{"formula": "Ni4Ru3Al", "sg": "Pmmm", "case": "(001) biaxial strain, ε = +0.75%", "xc": "PET-OMAD-S (machine-learned potential)", "mean atomic volume [Å^3/atom]": 12}
{"formula": "Sr3Mg4Y", "sg": "P4/mmm", "xc": "HSE06", "bulk modulus B0 [GPa]": 24}
{"formula": "TiWCo5Pt", "sg": "Pmm2", "xc": "HSE06", "DOS within ~0.2 eV of EF [states/eV per atom]": 0.468, "modulus of rigidity (Hill average) [GPa]": 159.8, "aggregate Young's modulus Y (VRH) [GPa]": 402.3, "Hill-averaged Poisson ratio": 0.259, "longitudinal wave speed cL in a polycrystal [km s⁻¹]": 6.197, "polycrystalline shear wave velocity [km s⁻¹]": 3.535}
{"formula": "Sn2SiGeO8", "sg": "I-4m2", "xc": "HSE06", "calculated Eg (direct) [eV]": 3.683, "hole conductivity effective mass (directional harmonic mean) [m₀]": 3.034}